First-principles data

DFT (r2SCAN) gives the (11-20) surface of MgV4AlC2 [P-6m2] (7.3 Å film) an electron work function of 3.64 eV.
hybrid DFT (HSE06) predicts that the (101) Cd$_2$GeSe$_4$ surface [I$\bar{4}$2m, tetragonal] (15.7 Å slab) has an E$_{vac}$ − E$_{CBM}$ of 4.08 eV.
sX-LDA gives As replacing Mo (site 2 of 2) in Zn$_3$Mo$_2$O$_9$ [P2$_1$/m, monoclinic] (1-in-4 replacement) a theoretical largest E$_g$ near the Fermi energy of 3.680 eV, a theoretical E$_{gap}$ (HOMO-LUMO) of 0.468 eV, a total spin magnetic moment of the cell of 1 μ_B and a largest single-site spin moment (m$_{max}$) of 0.395 μ_B.
DFT-LDA predicts that neutral interstitial O in VGe$_2$ [I4/mmm, tetragonal] (calculated in a cell of 27 atoms) has a N(E) within ~0.4 eV of E$_F$ of 0.485 states/eV per atom.
WC gives the (110) PdAgZnIn surface [F$\bar{4}$3m, cubic] (9.0 Å slab) a N(E) within ~0.2 eV of E$_F$ of 0.348 states/eV per atom.
DFT (PBEsol) predicts that ScCu5Sn2 [P4/mmm] has a N(E) within ~0.4 eV of E$_F$ of 0.334 states/eV per atom.
WC predicts that Si replacing P (next to 4 In) in InGaP$_2$ [P$\bar{4}$m2, tetragonal] (1-in-12 replacement) (remark: doubtful: it includes the strain energy of another functional's geometry) has a ΔE$_{sub}$ of 1.50 eV.
r²SCAN+SOC gives a neutral Al vacancy defect (5-fold site) in La$_2$Zn$_5$Al$_3$ [P$\bar{4}$m2, tetragonal] (calculated in a cell of 30 atoms) a N(E) within ~0.4 eV of E$_F$ of 0.479 states/eV per atom.